Computed values

O-deficient site (V_O) with 2 H added, close to the a-Al2O3/a-SiO2 interface, 2.6 Å from interface 1 on the amorphous Al2O3 side by HSE06 (remark: one site in one model; shallow levels aren't counted; the passivant doesn't stay bonded at the defect; includes a wider rearrangement of the stack) -> stable charge with the Fermi level at the VBM of amorphous Al2O3 4 e, stable charge with the Fermi level at the CBM of amorphous Al2O3 0.00 e